{"compound": "Hf2PdGe2", "space_group": "P4/mbm, #127", "system": "As_Ge center, substituted fraction x = 1/12", "method": "DFT-PBEsol", "density of states within about 0.4 eV of the Fermi level [states/eV per atom]": 0.402}
{"compound": "PtAg2Cu3", "space_group": "Pmmm, #47", "method": "WC", "density of states within about 0.4 eV of the Fermi level [states/eV per atom]": 0.356}
{"compound": "Al5BN3As3", "space_group": "P3m1, #156", "system": "O_N center (site 1 of 3), substituted fraction x = 1/12", "method": "mBEEF", "density of states within about 0.4 eV of the Fermi level [states/eV per atom]": 0.096}
{"compound": "Al4Zr2C5", "space_group": "R-3m, #166", "system": "Fe_Al center (site 2 of 2), substituted fraction x = 1/12", "method": "DFT (r2SCAN)", "density of states within about 0.4 eV of the Fermi level [states/eV per atom]": 0.139}